Calculated properties

[GGA-PBEsol] V3O [I-42m]: formation energy from the elements = -0.68 eV/atom